Compound; Space group; System; Method; Result
orthorhombic Zr2Co2Ag; #71; (001)-plane biaxial strain: +1.5%; HSEsol; lowest optical phonon at the zone centre (negative if imaginary) 107.9 cm⁻¹
orthorhombic Rb2PtSe2; #71; (100)-plane biaxial strain: +3.6%; HSE06; lowest optical phonon at the zone centre (negative if imaginary) 41.42 cm⁻¹
orthorhombic SrPdH4; #71; [001], [100] shear strain component = +4.5%; HSEsol; lowest optical phonon at the zone centre (negative if imaginary) 108.8 cm⁻¹
trigonal HfV4Se10; #164; -; r²SCAN+rVV10; lowest optical phonon at the zone centre (negative if imaginary) -143.2 cm⁻¹
tetragonal Co4Si; #87; -; MACE-MPA-0 (machine-learned potential); lowest optical phonon at the zone centre (negative if imaginary) 169.1 cm⁻¹
hexagonal LiVTe2; #194; (0001)-plane biaxial strain: +1%; r²SCAN; lowest optical phonon at the zone centre (negative if imaginary) 36.38 cm⁻¹
CaRu2SiGe; I4mm; -; SevenNet-l3i5 (machine-learned potential); lowest optical phonon at the zone centre (negative if imaginary) 118.1 cm⁻¹
rhombohedral Ga8PAs3Sb4; #160; -; PET-MAD-S 1.6 (machine-learned potential); "lowest optical phonon at the zone centre (negative if imaginary) 28.02 cm⁻¹; mean lattice thermal conductivity at 300 K 16.79 W/(m K); lattice thermal conductivity across the c axis at 300 K 19.35 W/(m K); lattice thermal conductivity along the c axis at 300 K 11.68 W/(m K); mean lattice thermal conductivity at 300 K with a single isotope of each element 17.10 W/(m K)"
MgGeS2; R-3m; -; PET-OMat-S (machine-learned potential); lowest optical phonon at the zone centre (negative if imaginary) 59.06 cm⁻¹
tetragonal ordered Si0.25Ge0.75O2; #81; (001)-plane biaxial strain: +1.2%; MACE-MPA-0 (machine-learned potential); lowest optical phonon at the zone centre (negative if imaginary) 37.24 cm⁻¹
ZrW; Fd-3m; -; r²SCAN; lowest optical phonon at the zone centre (negative if imaginary) 127.4 cm⁻¹
LaNiAl4Ge2; R-3m; +1% biaxial strain in the (0001) plane; PBEsol; lowest optical phonon at the zone centre (negative if imaginary) 76.81 cm⁻¹